First-principles data

Y incorporated on the La sublattice (YLa) in LaCoIn5 [P4/mmm] (1 out of 4) was studied in AM05 (remark: doubtful: it includes the strain energy of another functional's geometry), where its energy of substitution equals 0.14 eV.
Within r2SCAN, the InGa3AlSb5 (010) surface [Cm] (6.6 Å thick film) is found to have an EA of 4.55 eV.
the Hf2NiGeSi (010) surface [C2/m] (3.9 Å thick film) was studied in r2SCAN, where its specific surface energy equals 2.23 J/m2.
the AgBi2F8 (110) surface [C2/m] (3.5 Å thick film) was studied in r2SCAN, where its N(E) within ~0.2 eV of E_F equals 0.472 states/eV per atom.
Within vdW-DF-C09, Ca4PtAu [P4/mmm] is found to have a ΔE_f of -0.60 eV/atom.
velikite (Cu2HgSnS4) was studied in PBEsol, where its computed HOMO-LUMO gap equals 0.017 eV.
Within SCAN+rVV10, Ir incorporated on the Ru sublattice (Ir_Ru) in half-Heusler VRuSb [F-43m] (1 out of 8) (remark: doubtful: the moment doesn't fit the electron count, so bands are partly filled on this k-mesh) is found to have a total spin magnetic moment of the cell of 0.777 μ_B and a maximum local spin moment of 0.161 μ_B.
Within PBEsol, neutral O at an interstitial site (O_i) in In7GaP4As4 [Pmm2] (32-atom cell, μ_i = μ_i(pure element)) is found to have a ΔE_f of -1.42 eV.